With DFT (PBEsol), we obtain for the band of the C-H stretch of CH3 bonded to N (the lower in wavenumber of 2 such; one mode per cell) at the reacting site after the step La-O-H* + Hf(NMe2)4 → La-O-Hf(NMe2)3* + HNMe2 (earlier: LaCp3 binds at O-H and loses Cp as CpH, then H2O replaces the grafted group's Cp with OH, releasing CpH (twice)) on α-cristobalite SiO2(101) with a single-silanol density of 4.9 nm⁻² (cell covering 1.6 square nanometres) (remark: not checked against measurements; another conformer than in r2SCAN+rVV10; other bonds also changed, which the equation doesn't show; the product may have lower forms; rough, from few k-points) an IIR per cell (in-plane, x + y) of 92 km/mol.
With HSE06 on r2SCAN geometries, we obtain for an O atom (bonded to 3 In and 1 Ga at 1.85 to 2.51 Å) in non-crystalline In-Ga oxide of metal composition In:Ga = 1:1 (quenched structure 6, no defects) (remark: such values missed their lab check; a learned potential made the glass) a ¹⁷O quadrupole coupling C_Q (eQV_zz/h) of -3.97 MHz.
With r2SCAN + one-dimensional multiphonon theory with HSE06 coupling, we obtain for a V(P) center in zinc-blende gallium(III) phosphide (total spin moment of 0 μB in the +3 charge state and 1 μB in the +2 charge state) (remark: one charge is never the lowest (negative U); one charge would lose its carrier to a band; such values missed their lab check badly, and real capture can be far faster) a direct MPE hole capture cross section at 300 K (initial charge +2) of 6e-23 cm².
With harmonic transition-state theory on RPBE//rev-vdW-DF2, we obtain for the reaction Ru(C2H5)Cp(CO)2* → Ru(C2H5)(CO)2* + (Cp)* on Ru(10-15) precovered with 11.8 H per nm² (1.69 nm² cell) (remark: the barrier may be too high, as the path starts above the reactants' lowest state; DFT didn't follow the whole path; may be too fast, as any rise to the separated fragments isn't counted; the reactant is unbound in this method, so this means little) a log10(k1/s⁻¹), forward step, T = 200 °C of 0.1, a log10(k1/s⁻¹), forward step, T = 300 °C of 2.3 and a log10(k1/s⁻¹), forward step, T = 400 °C of 3.9.
Calculations on a V(Ge)-Ga(Ge) pair in diamond-cubic germanium (space group Fd-3m, No. 227) (at the measured lattice, charge 0, spin 1/2, about Cs symmetry, nucleus: Ge with 4 Ge at 2.45 to 2.48 Å, 2.48 Å from the atom with the most spin, mean of 2 alike) with hybrid DFT (HSE06) (remark: sensitive to the k-mesh) yield a ∫(ρ↑ − ρ↓) dV over the atom's Voronoi cell of 0.050 electrons, a Ns↑ − Ns↓ in the atom's PAW sphere of 0.003 electrons, a l = 1 component of the spin population in the atom's PAW sphere of 0.020 electrons and an atomic d spin population ρd (PAW sphere) of 0.003 electrons.
With ωB97M-V//ωB97X-D3(BJ), we obtain for the reactant-side complex (gas-phase ligand exchange, AlH(C2H5)2 + BH3 → AlH2(C2H5) + BH2CH2CH3) (singlet spin state) (remark: not checked against measurements) an enthalpy at 298 K with respect to the infinitely separated reactants of -172.6 kJ mol⁻¹.
Calculations on the reaction Rh(C2H4)2(acac)* → Rh(CH3C(O)CHC(CH2)O)(C2H4)2* + H* on Rh(211) precovered with 11.2 H per nm² (1.78 nm² cell, acac: acetylacetonate) with r2SCAN+rVV10//rev-vdW-DF2 (remark: the same calculation in rev-vdW-DF2 missed its lab check on clean surfaces' barriers; the slab's lower magnetic state isn't used) yield an ETS − EIS, with the adsorbed reactant as initial state of 0.30 eV.
Calculations on the gas-phase ligand exchange MoO2Br2 + CH3C(O)OH → MoO2(CH3C(O)O)Br + HBr with ωB97X-D3(BJ) yield a length of the first reactant's molybdenum–bromine bond undergoing reaction of 2.38 Å, a Mayer bond order of the reacting Mo-Br bond in the first reactant of 1.03, a Hirshfeld atomic charge on molybdenum in reactant 1 of 0.83 e, an internuclear distance of the reacting H–O bond in the second reactant of 0.97 Å and a Mayer bond order (MBO) of the reactive H–O bond in the second reactant of 0.95.
Calculations on an F atom (in F5Mo; bonded to Mo, and to In of the surface; F-Mo 1.95 Å, F-surface In 2.23 Å) of reacted MoF6 (split into F5MoO (with O from the slab, on In) and F (on In)) on fluorinated bixbyite In2O3(111) with a bridging fluorine density of 3.4 × 10¹⁴ cm⁻² (coverage = 0.56/nm2) with HSE06 ΔSCF on r2SCAN+rVV10 geometries (remark: not checked against measurements; other products may be lower) yield a F 1s core-electron binding energy shift (ΔCEBE) relative to F bound to Mo in an isolated MoF6 molecule of -1.90 eV.
With TASK, we obtain for O-on-N substitution near the Si3N4/polar Al0.25Ga0.75N interfaces (4.1 Å from interface 1 on the Al0.25Ga0.75N side, metal-face Al0.25Ga0.75N(0001) in contact with Si3N4) (remark: one site in one model; shallow levels aren't counted) a stable charge state at the VBM of Al0.25Ga0.75N of 1 e and a q(EF = E_CBM), Al0.25Ga0.75N of -1 e.
Calculations on an Y(Hf)-F(O) pair in hafnia (space group Pca2_1, No. 29) (charge -1, spin 1/2, on the O site with 3 Hf at a mean 2.10 Å, about C1 symmetry, nucleus: Hf with 6 O at 2.07 to 2.40 Å and 1 F at 2.16 Å, with the most spin) with hybrid DFT (HSE06) (remark: hardly checked against measurements for such a metal; this charge is never the stable one; the electron may be partly the host's own; the orbital term is left out, and may be large; the isotropic part lacks core polarization) yield a ¹⁷⁷Hf Fermi contact hyperfine interaction of -1.46 MHz and a dipolar ¹⁷⁷Hf hyperfine coupling constant T (A∥ = a_iso + 2T) of 7.08 MHz.
Calculations on gaseous AlF2Br (name: bromodifluoroaluminium) with binary-encounter-Bethe (BEB) theory on G0W0 levels//ωB97X-D3(BJ) (remark: not checked against measurements) yield an electron kinetic energy at the ionisation cross-section peak (E_peak) of 82 eV.